Calculated properties

At the HSE06 level, LiCa₅Hg₅Sn (Imm2) (in the unit cell of LiCa₅Zn₅Sn) shows a near-Fermi-level density of states (DOS, window half-width ≈ 0.4 eV) of 0.400 states/eV per atom.
At the OFR2 level, SiTe2 (Pa-3) (-1.6% uniaxial strain along [111]) shows a near-Fermi-level density of states (DOS, window half-width ≈ 0.4 eV) of 0.570 states/eV per atom.
At the MS-B86bl level, NiCo5Ge3 (P63/mcm) (remark: doubtful: the run may have ended in a false, metastable or unconverged electronic or spin state) shows a near-Fermi-level density of states (DOS, window half-width ≈ 0.4 eV) of 0.756 states/eV per atom, a spin polarisation in the vicinity of the Fermi level of -3.06 % and a highest spin magnetic moment among all atomic sites of 1.198 μB.
At the HISS+SOC level, Ta4Se3S5 (Cm) (Cm order with 58% unlike pairs) shows a near-Fermi-level density of states (DOS, window half-width ≈ 0.4 eV) of 0.358 states/eV per atom.
According to PBEsol, TiTa2Mo (Fm-3m) has a near-Fermi-level density of states (DOS, window half-width ≈ 0.4 eV) of 1.353 states/eV per atom.
According to PBEsol, Cu₃AsTe₄ (Pmn2₁) (under biaxial strain of -1.5% in the (001) plane) has a near-Fermi-level density of states (DOS, window half-width ≈ 0.4 eV) of 0.432 states/eV per atom, a strain energy Es of 4.011 meV per atom and an average in-plane stress (tensile positive) of -1.581 GPa.
According to r2SCAN, Ga₄Al₄AsPSb₆ (Cm) (3 GPa) has a near-Fermi-level density of states (DOS, window half-width ≈ 0.4 eV) of 0.041 states/eV per atom.
According to AM05, NiBi2O6 (Pnnm) has a near-Fermi-level density of states (DOS, window half-width ≈ 0.4 eV) of 0.298 states/eV per atom.
According to r2SCAN, Cd2InSn (P21/m) has a near-Fermi-level density of states (DOS, window half-width ≈ 0.4 eV) of 0.425 states/eV per atom.
At the BEEF-vdW level, NaBa₃Ta₂O₉ (P3̄m1) ([11̄00], [112̄0] shear strain component = +5.4%) shows a near-Fermi-level density of states (DOS, window half-width ≈ 0.4 eV) of 0.664 states/eV per atom.
According to HISS, Pd₅Ag₂Cu₂Sn₃ (Imm2) (uniaxially strained by -1.2% along [001]) has a near-Fermi-level density of states (DOS, window half-width ≈ 0.4 eV) of 0.277 states/eV per atom.
At the HSE06 level, CoPd₃Au₂Sn₈ (Pm) shows a near-Fermi-level density of states (DOS, window half-width ≈ 0.4 eV) of 0.313 states/eV per atom.
According to SCAN+rVV10, GdZn₂SiGe (P4/nmm) has a near-Fermi-level density of states (DOS, window half-width ≈ 0.4 eV) of 0.325 states/eV per atom, a spin polarisation in the vicinity of the Fermi level of -9.35 % and a highest spin magnetic moment among all atomic sites of 6.915 μB.
At the HSE06 level, La₅ZnPb₃ (P6₃/mcm) (under biaxial strain of +0.8% in the (0001) plane) shows a near-Fermi-level density of states (DOS, window half-width ≈ 0.4 eV) of 0.836 states/eV per atom.
At the HSE06 level, YMn₃Ga₉ (C2/m) shows a near-Fermi-level density of states (DOS, window half-width ≈ 0.4 eV) of 0.306 states/eV per atom, a spin polarisation in the vicinity of the Fermi level of -23.13 % and a highest spin magnetic moment among all atomic sites of 3.534 μB.
At the N12 level, V₂Ti₂O₇ (Fd3̄m) (in the unit cell of Al₂Ti₂O₇) shows a near-Fermi-level density of states (DOS, window half-width ≈ 0.4 eV) of 0.378 states/eV per atom, a spin polarisation in the vicinity of the Fermi level of 76.41 % and a highest spin magnetic moment among all atomic sites of 1.815 μB.
At the r²SCAN+SOC level, CuBiTe (C2/c) shows a near-Fermi-level density of states (DOS, window half-width ≈ 0.4 eV) of 0.270 states/eV per atom.
At the LDA level, ordered Cu₅Al₀.₅In₀.₅ (P6̄2m) shows a near-Fermi-level density of states (DOS, window half-width ≈ 0.4 eV) of 0.265 states/eV per atom.
At the PBEsol level, ZrNbPd₁₂Sb₂ (I4/mmm) shows a near-Fermi-level density of states (DOS, window half-width ≈ 0.4 eV) of 0.494 states/eV per atom.
At the r²SCAN+D3(BJ)-ATM+SOC level, MgCdRh₈Zn₄Si₂ (I4/mmm) ([001], [100] shear strain component = +1.5%) shows a near-Fermi-level density of states (DOS, window half-width ≈ 0.4 eV) of 0.317 states/eV per atom.
At the vdW-DF-C09 level, CaAs (P6̄2m) (uniaxially strained by +1% along [0001]) shows a near-Fermi-level density of states (DOS, window half-width ≈ 0.4 eV) of 0.133 states/eV per atom.
According to optB88-vdW, BaFeNiP₂ (F222) has a near-Fermi-level density of states (DOS, window half-width ≈ 0.4 eV) of 0.670 states/eV per atom and a highest spin magnetic moment among all atomic sites of 1.127 μB.
In the lab, MnGeN2 (phase not stated) shows an ordered moment of 4.8 μB (for Mn, 4.2 K). At the r2SCAN level, MnGeN₂ (manganese germanium nitride) (R3̄m) (remark: not the ground state) shows a near-Fermi-level density of states (DOS, window half-width ≈ 0.4 eV) of 0.209 states/eV per atom and a highest spin magnetic moment among all atomic sites of 2.860 μB.
According to r²SCAN+rVV10, Ti₂VMoS₈ (Pmm2) has a near-Fermi-level density of states (DOS, window half-width ≈ 0.4 eV) of 0.382 states/eV per atom.
At the SOGGA level, La₃IrCuNiAl₃ (P6̄2m) shows a near-Fermi-level density of states (DOS, window half-width ≈ 0.4 eV) of 0.676 states/eV per atom.
According to vdW-DF-C09, LaZnHfAs₃ (P2₁/m) (uniaxially strained by +2.4% along [001]) has a near-Fermi-level density of states (DOS, window half-width ≈ 0.4 eV) of 0.139 states/eV per atom.
At the LDA level, Ge₅Se₆ (R3̄m) (in the unit cell of Ge₅Te₆) shows a near-Fermi-level density of states (DOS, window half-width ≈ 0.4 eV) of 0.484 states/eV per atom.
According to MS0, La₂Sc₃Ga₂N₇ (I4mm) has a near-Fermi-level density of states (DOS, window half-width ≈ 0.4 eV) of 0.232 states/eV per atom.
According to PBEsol, ZrPtNi₃Pd (Cm) (Cm-ordered, unlike-pair fraction 33%) has a near-Fermi-level density of states (DOS, window half-width ≈ 0.4 eV) of 1.060 states/eV per atom and an energy per atom referenced to the R3m atomic arrangement of 9.572 meV per atom.
According to SG4, ordered Ca₄Mg₂.₅Zn₀.₅ (Cmmm) (1 GPa) has a near-Fermi-level density of states (DOS, window half-width ≈ 0.4 eV) of 0.801 states/eV per atom.
According to SCAN+rVV10, Fe₂BC₃ (Fmm2) (in the unit cell of Ru₂BC₃) has a near-Fermi-level density of states (DOS, window half-width ≈ 0.4 eV) of 0.433 states/eV per atom, a spin polarisation in the vicinity of the Fermi level of -69.45 % and a highest spin magnetic moment among all atomic sites of 2.843 μB.
At the SOGGA level, Rh₄CuZnGa₂ (P4/mmm) (P4/mmm-ordered, unlike-pair fraction 33%) shows a near-Fermi-level density of states (DOS, window half-width ≈ 0.4 eV) of 0.683 states/eV per atom.